## amorphous hafnium yttrium oxynitride (Y/(Hf+Y) = 0.47, N/(N+O) = 0.22)
r2SCAN+rVV10 results
remark: a learned potential made the glass; this method failed its lab check; its conductivities tend to be low
κ_AF(100 K): 0.427 W/mK
κ_AF(150 K): 0.578 W/mK
κ_AF(200 K): 0.687 W/mK
κ_AF(250 K): 0.764 W/mK
κ_AF(400 K): 0.882 W/mK
κ_AF(500 K): 0.918 W/mK

## amorphous Co₀.₅₁Fe₀.₂₉B₀.₂ alloy
r2SCAN meta-GGA results
remark: a learned potential made the glass
harmonic heat capacity at 100 K: 0.227 J g⁻¹ K⁻¹
harmonic heat capacity at 150 K: 0.324 J g⁻¹ K⁻¹
harmonic heat capacity at 200 K: 0.383 J g⁻¹ K⁻¹
harmonic heat capacity at 250 K: 0.420 J g⁻¹ K⁻¹
harmonic heat capacity at room temperature: 0.444 J g⁻¹ K⁻¹
harmonic heat capacity at 400 K: 0.472 J g⁻¹ K⁻¹